Relaxed structures from a DFT study of the ligand transfer F* + PCl3 → Cl* + PFCl2, which hands Cl to a top Li atom (originally bonded to 5 F) on LiF(100)

They can include metastable forms and reference structures, such as a clean host or a free molecule. Learned potentials proposed many of the starting structures, and made any amorphous part.

A slab (Cl3F75Li75P), relaxed in r2SCAN+rVV10 with the first 60 atoms held:
154
Lattice="11.5842 0 0 -5.4514 10.2214 0 0 0 25" pbc="T T F"
F 0 0 6
F 2.726 0.682 6.001
F 5.452 1.363 6.001
F 8.177 2.044 6.001
F -0.681 2.726 6
F 2.045 3.407 6.001
F 4.77 4.088 6
F 7.496 4.77 6
F -1.363 5.451 6
F 1.363 6.133 6.001
F 4.089 6.814 6
F 6.814 7.496 6
F -2.044 8.177 6
F 0.682 8.859 6
F 3.407 9.54 6
Li 7.155 0.34 6.057
Li 9.881 1.022 6.057
Li 1.022 1.703 6.057
Li 3.748 2.385 6.057
Li 6.473 3.066 6.057
Li 9.199 3.748 6.058
Li 0.341 4.429 6.057
Li 3.066 5.111 6.057
Li 5.792 5.792 6.057
Li -3.066 6.473 6.057
Li -0.341 7.155 6.058
Li 2.385 7.836 6.057
Li 5.111 8.518 6.057
Li -3.748 9.199 6.057
Li -1.022 9.881 6.058
Li 0 0 7.998
F 7.155 0.341 8.009
Li 2.725 0.681 7.998
F 9.881 1.022 8.008
Li 5.451 1.363 7.999
F 1.023 1.704 8.008
Li 8.177 2.044 7.998
F 3.748 2.385 8.009
Li -0.682 2.725 7.998
F 6.474 3.067 8.008
Li 2.044 3.407 7.998
F 9.2 3.748 8.008
Li 4.77 4.088 7.998
F 0.341 4.429 8.008
Li 7.495 4.77 7.998
F 3.067 5.111 8.009
Li -1.363 5.451 7.998
F 5.793 5.792 8.008
Li 1.363 6.133 7.998
F -3.066 6.474 8.008
Li 4.088 6.814 7.998
F -0.34 7.155 8.008
Li 6.814 7.495 7.998
F 2.385 7.837 8.009
Li -2.045 8.177 7.998
F 5.111 8.518 8.008
Li 0.681 8.858 7.998
F -3.747 9.199 8.008
Li 3.407 9.54 7.998
F -1.022 9.881 8.008
F 0.001 0 9.992
Li 7.154 0.341 9.992
F 2.727 0.681 9.995
Li 9.882 1.023 9.992
F 5.452 1.363 9.996
Li 1.022 1.703 9.994
F 8.177 2.045 9.994
Li 3.748 2.385 9.996
F -0.682 2.727 9.992
Li 6.473 3.067 9.996
F 2.045 3.407 9.992
Li 9.199 3.749 9.994
F 4.77 4.088 9.995
Li 0.341 4.429 9.994
F 7.496 4.769 9.994
Li 3.066 5.11 9.995
F -1.363 5.452 9.993
Li 5.792 5.792 9.994
F 1.362 6.133 9.992
Li -3.067 6.473 9.995
F 4.089 6.814 9.992
Li -0.341 7.155 9.994
F 6.815 7.495 9.993
Li 2.385 7.836 9.992
F -2.044 8.178 9.995
Li 5.113 8.517 9.991
F 0.68 8.859 9.993
Li -3.746 9.2 9.995
F 3.408 9.539 9.991
Li -1.022 9.881 9.997
Li 0.001 -0.001 11.987
F 7.157 0.339 11.974
Li 2.727 0.683 11.995
F 9.881 1.022 11.975
Li 5.451 1.363 11.995
F 1.02 1.706 11.974
Li 8.177 2.049 11.989
F 3.749 2.385 11.983
Li -0.682 2.728 11.989
F 6.474 3.066 11.986
Li 2.043 3.407 11.989
F 9.199 3.749 11.978
Li 4.769 4.088 11.994
F 0.34 4.43 11.978
Li 7.495 4.77 11.993
F 3.065 5.112 11.975
Li -1.364 5.451 11.99
F 5.792 5.793 11.979
Li 1.361 6.134 11.989
F -3.066 6.474 11.979
Li 4.09 6.812 11.987
F -0.341 7.155 11.979
Li 6.815 7.495 11.991
F 2.385 7.836 11.975
Li -2.045 8.178 11.992
F 5.112 8.517 11.974
Li 0.677 8.856 11.988
F -3.748 9.199 11.978
Li 3.414 9.536 11.978
F -1.022 9.881 11.987
Li 7.188 0.32 13.898
Li 9.887 1.024 13.926
Li 1.02 1.705 13.926
Li 3.739 2.392 13.945
Li 9.201 3.75 13.936
Li 0.341 4.43 13.933
Li 3.062 5.113 13.925
Li 5.789 5.795 13.934
Li -3.065 6.473 13.934
Li -0.342 7.154 13.936
Li 2.388 7.829 13.927
Li 5.112 8.518 13.929
Li -3.753 9.2 13.931
F 11.583 0 13.986
F 2.717 0.684 13.983
F 5.456 1.36 13.999
F 8.184 2.042 13.986
F -0.682 2.726 13.988
Li 6.476 3.086 13.956
F 2.042 3.409 13.989
F 4.764 4.095 13.984
F 7.496 4.774 13.991
F -1.363 5.451 13.991
F 1.362 6.133 13.987
F 4.087 6.816 13.987
F 6.812 7.497 13.989
F -2.048 8.174 13.99
F 0.686 8.853 13.988
F 3.414 9.536 13.981
Li -1.04 9.87 13.954
P 6.557 0.673 16.565
Cl 6.284 2.691 16.876
Cl -0.806 10.183 16.852
Cl 7.422 0.139 18.353

A slab (Cl3F75Li75P), relaxed in r2SCAN+rVV10 with the first 60 atoms held:
154
Lattice="11.5842 0 0 -5.4514 10.2214 0 0 0 25" pbc="T T F"
F 0 0 6
F 2.726 0.682 6
F 5.452 1.363 6
F 8.177 2.044 6
F -0.681 2.726 6
F 2.045 3.407 6
F 4.77 4.088 6
F 7.496 4.77 6
F -1.363 5.451 6
F 1.363 6.133 6
F 4.089 6.814 6
F 6.814 7.496 6
F -2.044 8.177 6
F 0.682 8.859 6
F 3.407 9.54 6
Li 7.155 0.34 6.057
Li 9.881 1.022 6.057
Li 1.022 1.703 6.057
Li 3.748 2.385 6.057
Li 6.473 3.066 6.057
Li 9.199 3.748 6.058
Li 0.341 4.429 6.057
Li 3.066 5.111 6.057
Li 5.792 5.792 6.057
Li -3.066 6.473 6.057
Li -0.341 7.155 6.058
Li 2.385 7.836 6.057
Li 5.111 8.518 6.057
Li -3.748 9.199 6.057
Li -1.022 9.881 6.058
Li 0 0 7.998
F 7.155 0.341 8.009
Li 2.725 0.681 7.998
F 9.881 1.022 8.008
Li 5.451 1.363 7.999
F 1.023 1.704 8.008
Li 8.177 2.044 7.998
F 3.748 2.385 8.009
Li -0.682 2.725 7.998
F 6.474 3.067 8.008
Li 2.044 3.407 7.998
F 9.2 3.748 8.008
Li 4.77 4.088 7.998
F 0.341 4.429 8.008
Li 7.495 4.77 7.998
F 3.067 5.111 8.009
Li -1.363 5.451 7.998
F 5.793 5.792 8.008
Li 1.363 6.133 7.998
F -3.066 6.474 8.008
Li 4.088 6.814 7.998
F -0.34 7.155 8.008
Li 6.814 7.495 7.998
F 2.385 7.837 8.009
Li -2.045 8.177 7.998
F 5.111 8.518 8.008
Li 0.681 8.858 7.998
F -3.747 9.199 8.008
Li 3.407 9.54 7.998
F -1.022 9.881 8.008
F 0.001 0 9.991
Li 7.155 0.341 9.992
F 2.726 0.681 9.992
Li 9.88 1.022 9.992
F 5.452 1.364 9.993
Li 1.024 1.704 9.992
F 8.177 2.045 9.993
Li 3.749 2.386 9.992
F -0.682 2.727 9.992
Li 6.473 3.066 9.994
F 2.044 3.408 9.992
Li 9.198 3.748 9.992
F 4.771 4.088 9.994
Li 0.341 4.43 9.992
F 7.495 4.77 9.994
Li 3.068 5.11 9.994
F -1.363 5.452 9.992
Li 5.792 5.792 9.995
F 1.363 6.133 9.992
Li -3.066 6.473 9.993
F 4.09 6.814 9.993
Li -0.341 7.154 9.992
F 6.815 7.495 9.993
Li 2.385 7.836 9.993
F -2.044 8.176 9.994
Li 5.112 8.518 9.993
F 0.681 8.858 9.992
Li -3.748 9.199 9.993
F 3.408 9.54 9.992
Li -1.022 9.881 9.992
Li 0.002 0.001 11.986
F 7.156 0.34 11.975
Li 2.726 0.682 11.988
F 9.884 1.022 11.974
Li 5.452 1.362 11.988
F 1.022 1.704 11.977
Li 8.178 2.043 11.988
F 3.747 2.384 11.976
Li -0.679 2.724 11.988
F 6.475 3.068 11.985
Li 2.045 3.408 11.988
F 9.197 3.752 11.981
Li 4.771 4.088 11.993
F 0.34 4.429 11.978
Li 7.49 4.769 11.994
F 3.065 5.112 11.977
Li -1.362 5.452 11.987
F 5.795 5.791 11.986
Li 1.364 6.132 11.988
F -3.067 6.469 11.982
Li 4.088 6.815 11.989
F -0.341 7.154 11.978
Li 6.815 7.497 11.991
F 2.385 7.837 11.976
Li -2.043 8.179 11.987
F 5.111 8.519 11.975
Li 0.682 8.859 11.987
F -3.745 9.201 11.974
Li 3.408 9.54 11.986
F -1.021 9.879 11.975
Li 7.161 0.337 13.925
Li 9.882 1.021 13.926
Li 1.022 1.705 13.93
Li 3.746 2.388 13.932
Li 6.463 3.049 13.946
Li 9.211 3.74 13.924
Li 0.342 4.43 13.931
Li 3.065 5.108 13.931
Li 5.775 5.801 13.949
Li -3.061 6.484 13.926
Li -0.337 7.155 13.93
Li 2.386 7.837 13.928
Li 5.113 8.523 13.926
Li -3.748 9.202 13.926
Li -1.02 9.881 13.928
F 0 0.002 13.986
F 2.725 0.682 13.988
F 5.45 1.352 13.985
F 8.189 2.04 13.972
F -0.68 2.726 13.99
F 2.041 3.408 13.988
F 4.761 4.086 13.976
F 7.492 4.767 14.03
F -1.365 5.451 13.993
F 1.362 6.133 13.989
F 4.083 6.821 13.987
F 6.823 7.505 13.972
F -2.041 8.177 13.991
F 0.685 8.857 13.988
F 3.409 9.54 13.987
Cl 6.516 2.872 16.731
Cl 5.806 5.952 16.75
P 7.422 4.7 17.033
Cl 7.529 4.714 19.088

A slab (ClF74Li75), relaxed in r2SCAN+rVV10 with the first 60 atoms held:
150
Lattice="11.5842 0 0 -5.4514 10.2214 0 0 0 25" pbc="T T F"
F 0 0 6
F 2.726 0.682 6.001
F 5.452 1.363 6.001
F 8.177 2.044 6.001
F -0.681 2.726 6
F 2.045 3.407 6.001
F 4.77 4.088 6
F 7.496 4.77 6
F -1.363 5.451 6
F 1.363 6.133 6.001
F 4.089 6.814 6
F 6.814 7.496 6
F -2.044 8.177 6
F 0.682 8.859 6
F 3.407 9.54 6
Li 7.155 0.34 6.057
Li 9.881 1.022 6.057
Li 1.022 1.703 6.057
Li 3.748 2.385 6.057
Li 6.473 3.066 6.057
Li 9.199 3.748 6.058
Li 0.341 4.429 6.057
Li 3.066 5.111 6.057
Li 5.792 5.792 6.057
Li -3.066 6.473 6.057
Li -0.341 7.155 6.058
Li 2.385 7.836 6.057
Li 5.111 8.518 6.057
Li -3.748 9.199 6.057
Li -1.022 9.881 6.058
Li 0 0 7.998
F 7.155 0.341 8.009
Li 2.725 0.681 7.998
F 9.881 1.022 8.008
Li 5.451 1.363 7.999
F 1.023 1.704 8.008
Li 8.177 2.044 7.998
F 3.748 2.385 8.009
Li -0.682 2.725 7.998
F 6.474 3.067 8.008
Li 2.044 3.407 7.998
F 9.2 3.748 8.008
Li 4.77 4.088 7.998
F 0.341 4.429 8.008
Li 7.495 4.77 7.998
F 3.067 5.111 8.009
Li -1.363 5.451 7.998
F 5.793 5.792 8.008
Li 1.363 6.133 7.998
F -3.066 6.474 8.008
Li 4.088 6.814 7.998
F -0.34 7.155 8.008
Li 6.814 7.495 7.998
F 2.385 7.837 8.009
Li -2.045 8.177 7.998
F 5.111 8.518 8.008
Li 0.681 8.858 7.998
F -3.747 9.199 8.008
Li 3.407 9.54 7.998
F -1.022 9.881 8.008
F 1.35 6.138 9.947
F 11.581 0.001 10
Li 7.15 0.346 9.997
F 2.724 0.678 10
Li 9.883 1.02 9.988
F 5.45 1.358 10.001
Li 1.033 1.709 10.006
F 8.182 2.044 9.997
Li 3.745 2.395 10.007
F -0.678 2.732 10
Li 6.47 3.075 10.007
F 2.037 3.405 9.988
Li 9.194 3.754 10.003
F 4.776 4.082 9.988
Li 0.346 4.41 9.977
F 7.507 4.772 10.001
Li 3.094 5.097 9.977
F -1.351 5.453 10.004
Li 5.787 5.792 10.011
Li -3.075 6.468 10.004
F 4.084 6.821 9.984
Li -0.353 7.161 9.976
F 6.818 7.496 10.001
Li 2.404 7.846 9.977
F -2.042 8.175 10.001
Li 5.11 8.5 10.009
F 0.676 8.855 9.994
Li -3.763 9.199 9.997
F 3.404 9.54 9.995
Li -1.025 9.89 9.996
Li 1.414 6.115 11.789
F 3.033 5.125 11.903
F 7.151 0.322 11.991
Li 2.712 0.697 11.992
F 9.88 1.023 11.969
Li 5.45 1.379 11.998
F 1.018 1.721 12.001
Li 8.175 2.052 11.991
F 3.735 2.379 11.988
Li -0.685 2.698 11.968
F 6.497 3.057 11.98
F 9.231 3.759 12
Li 4.756 4.141 12.034
F 0.372 4.461 12.024
Li 7.468 4.782 12.021
Li -1.343 5.45 11.997
F 5.796 5.792 11.97
F -3.036 6.478 12.006
F -0.306 7.135 12.009
Li 6.771 7.463 12.023
F 2.344 7.824 11.983
Li -2.089 8.2 11.962
F 5.09 8.509 12.004
Li 0.678 8.854 11.977
F -3.761 9.203 11.982
Li 3.427 9.553 11.965
F -1.023 9.862 11.995
Li 6.125 10.206 12.004
Li 2.091 3.464 12.057
Li 4.081 6.74 12.062
Li 7.161 0.394 13.944
Li 9.884 1.009 13.941
Li 3.743 2.403 13.945
F 4.825 3.998 13.919
Li 0.266 4.214 13.932
Li -0.54 7.284 13.904
Li 2.483 8.053 13.895
Li -1.062 9.927 13.946
F 2.716 0.7 13.989
F 5.46 1.305 13.988
Li 1.032 1.673 13.962
F 8.17 2.049 13.983
F -0.716 2.681 13.992
Li 6.477 3.062 13.974
Li 9.179 3.71 13.957
F 7.594 4.779 14.003
F -1.173 5.5 14.037
Li -3.088 6.495 13.954
F 3.872 6.849 13.965
F 6.813 7.49 13.994
F -2.094 8.213 13.989
Li 5.113 8.468 14.004
F 0.704 8.713 14.023
Li -3.786 9.206 13.951
F 3.411 9.607 13.98
F 6.131 10.213 13.992
F 1.997 3.462 14.074
Li 6 5.769 14.414
Li 3.669 5.133 14.781
Cl 5.06 5.597 16.519
